1T-NbTe2, zirconium replacing niobium (Zr_Nb), 1 in 9 / HISS / density of states N(E) averaged over approximately EF ± 0.4 eV 0.459 states/eV per atom
Ga2Ir4ScMg [P4/mmm, tetragonal] / MS1 / density of states N(E) averaged over approximately EF ± 0.4 eV 0.208 states/eV per atom
Al3CuLa3Si2 [P31m, trigonal] / HSE03 / density of states N(E) averaged over approximately EF ± 0.4 eV 0.390 states/eV per atom
AlMoB4 [Immm, orthorhombic], sulfur replacing boron (S_B), 1 in 16 / GGA-PBEsol (remark: doubtful: this method may have relaxed the cell to another structure than the given one) / density of states N(E) averaged over approximately EF ± 0.4 eV 0.303 states/eV per atom
MoP2 [Cmc21, orthorhombic], gold replacing molybdenum (Au_Mo), 1 in 12 / r2SCAN meta-GGA / density of states N(E) averaged over approximately EF ± 0.4 eV 0.209 states/eV per atom
AlNiCoRu [I-4m2, tetragonal], neutral vacant cobalt site (Va_Co), 32-atom cell / HSE06 hybrid DFT / density of states N(E) averaged over approximately EF ± 0.4 eV 0.310 states/eV per atom / spin polarisation of the electronic states near the Fermi level -3.77 % / total magnetization of the cell 29.51 μ_B / largest on-site spin moment 2.221 μ_B
SrLaIr [P3m1], Y substituting for La, 1 in 9 / HSE06 hybrid DFT / density of states N(E) averaged over approximately EF ± 0.4 eV 0.418 states/eV per atom
Sc4Ru3Si [P4/mmm], neutral Ru-on-Si antisite, 32-atom cell / r2SCAN+D3(BJ)-ATM / density of states N(E) averaged over approximately EF ± 0.4 eV 0.537 states/eV per atom
Ni2PdSe2 [C2/m, monoclinic], aluminum replacing nickel (Al_Ni), 1 in 16 / r2SCAN meta-GGA / density of states N(E) averaged over approximately EF ± 0.4 eV 0.668 states/eV per atom
AlCa2O4 [I4/mmm, tetragonal] / DFT-LDA / density of states N(E) averaged over approximately EF ± 0.4 eV 0.721 states/eV per atom
PdPt4MgSb [P4/mmm, tetragonal] / DFT-LDA / density of states N(E) averaged over approximately EF ± 0.4 eV 0.434 states/eV per atom
Co4Rh3Ru5 [P3m1, trigonal], platinum replacing rhodium (Pt_Rh) (site 3 of 3), 11.1% Pt / r2SCAN meta-GGA / density of states N(E) averaged over approximately EF ± 0.4 eV 0.982 states/eV per atom / spin polarisation of the electronic states near the Fermi level -15.49 % / total magnetization of the cell 23.01 μ_B / largest on-site spin moment 2.059 μ_B
ordered TaMoSe2.5Te1.5 [P3m1, trigonal] / mBEEF / density of states N(E) averaged over approximately EF ± 0.4 eV 0.277 states/eV per atom / spin polarisation of the electronic states near the Fermi level -3.66 % / largest on-site spin moment 0.502 μ_B
Zn4Cu3La2Mg [P-4m2, tetragonal], neutral copper-on-zinc antisite defect (Cu_Zn) (site 3 of 3), 30-atom cell / r2SCAN meta-GGA (remark: doubtful: the cells may differ in a second way, such as a distortion that only some of them made, so their differences needn't come from the stated change) / density of states N(E) averaged over approximately EF ± 0.4 eV 0.658 states/eV per atom
VNb3Ta2N6 [P-6m2, hexagonal], tungsten replacing niobium (W_Nb) (site 2 of 2), 1 in 12 / GGA-PBEsol / density of states N(E) averaged over approximately EF ± 0.4 eV 0.258 states/eV per atom
β-Ta2N, bromine replacing nitrogen (Br_N) (site 1 of 2), 1 in 9 / r2SCAN+SOC / density of states N(E) averaged over approximately EF ± 0.4 eV 0.482 states/eV per atom
Pt14CrMo [P4/mmm, tetragonal], neutral chromium-on-platinum antisite defect (Cr_Pt) (site 3 of 5), 32-atom cell / GGA-PBEsol / density of states N(E) averaged over approximately EF ± 0.4 eV 1.089 states/eV per atom / spin polarisation of the electronic states near the Fermi level 21.01 % / total magnetization of the cell 6.086 μ_B / largest on-site spin moment 2.517 μ_B
TcSi [P213, cubic], neutral silicon-on-technetium antisite defect (Si_Tc), 32-atom cell / r2SCAN meta-GGA / density of states N(E) averaged over approximately EF ± 0.4 eV 0.598 states/eV per atom
Ir5Ta4 [I4/mmm, tetragonal] / GGA-PBEsol / density of states N(E) averaged over approximately EF ± 0.4 eV 0.624 states/eV per atom
Pd2SnTe3Se3 [Cm], neutral Pd vacancy (site 1 of 2), 27-atom cell / HISS / density of states N(E) averaged over approximately EF ± 0.4 eV 0.346 states/eV per atom
In3Pt12Ti [P4/mmm, tetragonal], neutral vacant indium site (Va_In) (site 2 of 2), 32-atom cell / r2SCAN meta-GGA / density of states N(E) averaged over approximately EF ± 0.4 eV 0.669 states/eV per atom
AlCr8Zr3 [P3m1, trigonal] / optB88-vdW / density of states N(E) averaged over approximately EF ± 0.4 eV 1.043 states/eV per atom
Sc3Ir6AlGa20 [C2] / r2SCAN+SOC / density of states N(E) averaged over approximately EF ± 0.4 eV 0.393 states/eV per atom
ordered Ga1.5Al0.5NAs [P3m1, trigonal] / SCAN / density of states N(E) averaged over approximately EF ± 0.4 eV 0.096 states/eV per atom